First-principles data

Calculations on zinc replacing gold (Zn_Au) in tetragonal Fe-Pd-Au compound FePd₆Au (space group P4/mmm, tetragonal) (substitution level 1/4) with DFT-PBE yield an electronic density of states near the Fermi level (within about 0.4 eV) of 0.942 states/eV per atom, a spin polarization P close to the Fermi level of -27.71 %, a cell spin magnetic moment of 18.6 Bohr magnetons and a largest single-site spin moment (m_max) of 3.284 Bohr magnetons.
With DFT-PBEsol, we obtain for tin replacing antimony (Sn_Sb) (next to 1 Al and 3 Ga) in rhombohedral GaAlPSb (space group R3m, rhombohedral) (substitution level 1/8) an electronic density of states near the Fermi level (within about 0.4 eV) of 0.088 states/eV per atom.
Calculations on Al substituting for Co in MnCoB4 (space group Pmm2) (1 in 4) with DFT-PBE yield an electronic density of states near the Fermi level (within about 0.4 eV) of 0.357 states/eV per atom.
With DFT-PBEsol, we obtain for tetragonal potassium copper selenide KCu₄Se₃ (space group P4/mmm, tetragonal) an electronic density of states near the Fermi level (within about 0.4 eV) of 0.451 states/eV per atom.